{"compound": "MgZn2CdTe4", "space_group": "Pm", "method": "DFT-PBEsol", "remark": "doubtful", "static k value": 11}
{"compound": "tetragonal Ti5Zn", "space_group": "P4/mmm, no. 123", "method": "DFT-PBEsol", "volume [Å3/atom]": 16}
{"compound": "rhombohedral Co3GeSr2", "space_group": "R-3m, no. 166", "method": "DFT-HSE06", "remark": "doubtful: the cell isn't fully relaxed", "volume [Å3/atom]": 21}
{"compound": "rhombohedral LaPdZn2", "space_group": "R3m, no. 160", "method": "DFT-PBEsol", "lowest zone-center optical phonon frequency (negative if imaginary) [1/cm]": 56.25}